{"compound": "ScPtAgZn", "space_group": "F-43m", "method": "SCAN+rVV10", "density of states within about 0.2 eV of the Fermi energy [states/eV per atom]": 0.464, "average band velocity magnitude at EF [10⁵ m/s]": 6.942}
{"compound": "Ta8Nb5(100) surface", "space_group": "P-1", "system": "5.2 Å thick", "method": "HSE06 hybrid DFT", "density of states within about 0.2 eV of the Fermi energy [states/eV per atom]": 0.878}
{"compound": "SrCa4Au2(100) surface", "space_group": "P2_1/m", "system": "7.6 Å thick", "method": "HSE12s+SOC", "density of states within about 0.2 eV of the Fermi energy [states/eV per atom]": 0.623}
{"compound": "Nb2VSi2", "space_group": "P4/mbm", "method": "r2SCAN meta-GGA", "density of states within about 0.2 eV of the Fermi energy [states/eV per atom]": 0.673}
{"compound": "Ti3TaRu2(110) surface", "space_group": "P4/mmm", "system": "8.6 Å thick", "method": "GGA-PBEsol", "density of states within about 0.2 eV of the Fermi energy [states/eV per atom]": 0.775}
{"compound": "In3Sb2", "space_group": "P-3m1", "system": "(10-10) surface, 4.2 Å film", "method": "MGGAC", "remark": "doubtful", "density of states within about 0.2 eV of the Fermi energy [states/eV per atom]": 0.552}
{"compound": "Sc5Bi(010) surface", "space_group": "Cmmm", "system": "20.9 Å thick", "method": "r2SCAN+SOC", "density of states within about 0.2 eV of the Fermi energy [states/eV per atom]": 1.823}
{"compound": "TaWS3Se", "space_group": "Pm", "system": "two-dimensional crystal, 3-layer", "method": "HSE12+SOC", "density of states within about 0.2 eV of the Fermi energy [states/eV per atom]": 0.232}
{"compound": "V5Mo3", "space_group": "P4/mmm", "system": "(110) surface, 4.3 Å film", "method": "GGA-PBEsol", "density of states within about 0.2 eV of the Fermi energy [states/eV per atom]": 1.653}
{"compound": "Ta3WMo2(100) surface", "space_group": "Cmmm", "system": "4.6 Å thick", "method": "r2SCAN meta-GGA", "density of states within about 0.2 eV of the Fermi energy [states/eV per atom]": 1.250}
{"compound": "HfCo2Al5(100) surface", "space_group": "I4/mmm", "system": "5.9 Å thick", "method": "HSE06 hybrid DFT", "density of states within about 0.2 eV of the Fermi energy [states/eV per atom]": 0.521}
{"compound": "V2W", "space_group": "P-3m1", "method": "GGA-PBEsol", "density of states within about 0.2 eV of the Fermi energy [states/eV per atom]": 1.207, "average band velocity magnitude at EF [10⁵ m/s]": 3.454, "G_Hill [GPa]": 60.91, "VRH Young's modulus [GPa]": 168.3, "C11 [GPa]": 309.4, "C12 [GPa]": 198.5}